Task: estimate the HSE06 ΔSCF on r2SCAN+rVV10 geometries result for an I atom (bonded to Si, and to Mg of the surface; one of 2 alike) of intact adsorbed SiH2I2 on MgO(100) (clean surface) (coverage 0.71 per nm²) (remark: its lab check passed, but had no case like this).
Answer: core-level I 3d5/2 binding energy (from the vacuum level of the adsorbate-free surface, calibrated to one measured line) 623.83 eV

Task: estimate the r2SCAN ΔSCF on r2SCAN+rVV10 geometries result for an I atom (bonded to 3 Pt of the surface; one of 2 alike) of reacted SiH2I2 (split into SiH (on Pt), H (on Pt) and 2 × I (on Pt)) on clean Pt(111) surface (coverage 0.94 per nm²) (remark: its lab check passed, but had no case like this; other products may be lower).
Answer: core-level I 3d5/2 binding energy (from the Fermi level, calibrated to one measured line) 619.56 eV

Task: estimate the PBEsol ΔSCF on r2SCAN+rVV10 geometries result for an I atom (in I3Ti; bonded to Ti, and to W of the surface) of reacted TiI4 (split into I3Ti (on W) and I (on W)) on clean W(110) surface (coverage 0.88 per nm²) (remark: its lab check passed, but had no case like this; other products may be lower).
Answer: core-level I 3d5/2 binding energy (from the Fermi level, calibrated to one measured line) 619.82 eV